Computed values

Hg2Mg3Se5 (I-4m2) by G0W0@r²SCAN (with r²SCAN's spin-orbit coupling added) -> theoretical least direct gap by G0W0 with spin-orbit coupling 1.64 eV, theoretical excess of the least direct gap over the band gap by G0W0 with spin-orbit coupling 0.00 eV
NbRu2Y (P4/mmm) by DFT-r2SCAN -> shear modulus 69 GPa, Young's modulus 183 GPa
MgO4V2 (I4_1/amd) by DFT-r2SCAN -> bulk modulus 177 GPa
In5Te (Cm) by DFT-r2SCAN -> formation energy -0.09 eV/atom